DFT results

Crystal & Method & Remark & Result \\
\hline
yttrium strontium hafnium oxide glass (Sr/(Y+Sr+Hf) = 0.38, Hf/(Y+Sr+Hf) = 0.2) & r²SCAN & a learned potential made the glass & static dielectric constant 17.0 \\
Si-H-O glass (33 at.% H and 7 at.% O, balance Si, mass density 2.113 g cm⁻³) & r2SCAN+rVV10 & a learned potential made the glass & Young's modulus 71.2 GPa; mean coordination 3.78; mean bond length 2.241 Å; formation energy -0.102 eV/atom; pressure 4.1 GPa \\